DFT results

Formula; Symmetry; Theory; Average volume per atom [Å3/atom]
Er2RuIr; P4/mmm; DFT (r2SCAN); 18.9